First-principles data

β-Ti
functional: optB88-vdW
density of states within about 0.2 eV of the Fermi level: 2.234 states/eV per atom
mean Fermi velocity: 3.055 10⁵ m/s

InTe4V (P2/m), +1.5% (001) biaxial strain
functional: PBE+D3(BJ)
density of states within about 0.2 eV of the Fermi level: 0.757 states/eV per atom
spin polarisation near the Fermi level: 16.90 %
largest spin moment on one atom: 0.995 μB
energy relative to the unstrained cell: 1.899 meV/atom
mean in-plane stress, positive in tension: 0.794 GPa

Mn6ZnGeC2 (P4/mmm), +1.5% uniaxial strain along [001], other dimensions held
functional: DFT (LDA)
density of states within about 0.2 eV of the Fermi level: 0.853 states/eV per atom
spin polarisation near the Fermi level: -21.35 %
largest spin moment on one atom: 1.651 μB
energy relative to the unstrained cell: 3.499 meV/atom
uniaxial stress, positive in tension: 7.058 GPa

GeSn (P2/c)
functional: PBEsol+SOC
density of states within about 0.2 eV of the Fermi level: 0.467 states/eV per atom

Al2Ga (I4/mmm), ε_[100] = -1.6%, uniaxial
functional: AM05
remark: doubtful: the k-mesh, or the interpolation on it, may be too coarse
density of states within about 0.2 eV of the Fermi level: 0.347 states/eV per atom
mean Fermi velocity: 13.11 10⁵ m/s

AgBSi (P63/mmc)
functional: LAK
density of states within about 0.2 eV of the Fermi level: 0.135 states/eV per atom

AlMn2Zn (P4/mmm), sheared by +0.75% between the [110] and [001] axes
functional: DFT (LDA)
density of states within about 0.2 eV of the Fermi level: 0.745 states/eV per atom
mean Fermi velocity: 3.523 10⁵ m/s
spin polarisation near the Fermi level: -36.16 %
largest spin moment on one atom: 2.343 μB

GePd2Si (P21/m), +2.4% (001) biaxial strain
functional: revPBE
density of states within about 0.2 eV of the Fermi level: 0.241 states/eV per atom

CuGaSb2Te5 (P3m1), +3.6% (0001) biaxial strain
functional: optB88-vdW
density of states within about 0.2 eV of the Fermi level: 0.343 states/eV per atom

LiCuInS3 (Imm2)
functional: PBE+D3(BJ)
density of states within about 0.2 eV of the Fermi level: 0.414 states/eV per atom

AgAs2NiSr (I-4m2), +2% (001) biaxial strain
functional: SCAN
density of states within about 0.2 eV of the Fermi level: 0.346 states/eV per atom

Al2Te3, sheet
functional: PBE+D4
density of states within about 0.2 eV of the Fermi level: 0.261 states/eV per atom

BGaNP (P3m1), under 0.5 GPa pressure
functional: r2SCAN+rVV10
density of states within about 0.2 eV of the Fermi level: 0.136 states/eV per atom

Mg3Si2Y (P6/mmm), under 1.5 GPa pressure
functional: DFT-PBE
density of states within about 0.2 eV of the Fermi level: 0.465 states/eV per atom

V3NbC3Si (Immm)
functional: DFT (LDA)
density of states within about 0.2 eV of the Fermi level: 0.652 states/eV per atom

WReS2Te2 (P-6m2)
functional: revPBE
density of states within about 0.2 eV of the Fermi level: 0.401 states/eV per atom

NNb (P63mc)
functional: DFT-r2SCAN
density of states within about 0.2 eV of the Fermi level: 0.265 states/eV per atom
mean Fermi velocity: 3.305 10⁵ m/s

C3Ta2V (Immm), -1.2% (100) biaxial strain
functional: DFT-PBE
density of states within about 0.2 eV of the Fermi level: 0.420 states/eV per atom

LiMgSn (F-43m)
functional: DFT (LDA)
density of states within about 0.2 eV of the Fermi level: 0.412 states/eV per atom
mean Fermi velocity: 8.462 10⁵ m/s

WMoS6 (Amm2)
functional: DFT-r2SCAN
density of states within about 0.2 eV of the Fermi level: 0.285 states/eV per atom

AlB2-type B2Sc, -1.5% [1-100] uniaxial strain, lateral dimensions fixed
functional: DFT-PBE
density of states within about 0.2 eV of the Fermi level: 0.303 states/eV per atom
mean Fermi velocity: 6.065 10⁵ m/s
energy relative to the unstrained cell: 3.725 meV/atom
uniaxial stress, positive in tension: -7.956 GPa

NbS4V (P-6m2), -2.4% (0001) biaxial strain
functional: rVV10
density of states within about 0.2 eV of the Fermi level: 0.586 states/eV per atom
spin polarisation near the Fermi level: -15.78 %
largest spin moment on one atom: 0.780 μB
energy relative to the unstrained cell: 14.79 meV/atom
mean in-plane stress, positive in tension: -5.527 GPa

Pt2GeSi (Pmn21), -1.5% uniaxial strain along [010]
functional: DFT-PBE
density of states within about 0.2 eV of the Fermi level: 0.229 states/eV per atom

Ga2NP (R3m), under 9 GPa pressure
functional: DFT (LDA)
density of states within about 0.2 eV of the Fermi level: 0.073 states/eV per atom